Br4Cl4LiMn2Na3 in Pm, No. 6 by r2SCANh (remark: doubtful: it includes the strain energy of another functional's geometry) => excess enthalpy over a mechanical mixture of Pmm2 Li2MnBr2Cl2 and Pmm2 Na2MnBr2Cl2 3.378 meV/atom
Br2Cl2LiMnNa in Pm, No. 6 by r2SCANh (remark: doubtful: it includes the strain energy of another functional's geometry) => excess enthalpy over a mechanical mixture of Pmm2 Li2MnBr2Cl2 and Pmm2 Na2MnBr2Cl2 -1.662 meV/atom